DFT results

Sc$_{4}$SnSe$_{3}$ (Cmmm) (biaxially strained by -0.75% in the (010) plane) was studied in CHGNet 0.3.0 (machine-learned potential), where its volume per atom equals 21.8 A^3/atom.